[LDA] copper magnesium oxide (CuMgO2) [P-6m2] (remark: doubtful): average nearest-neighbor distance at the 4-coordinate Mg site = 2.000 Å
[r²SCAN] MgSnGe2O7 [C2]: average nearest-neighbor distance at the 4-coordinate Mg site = 2.065 Å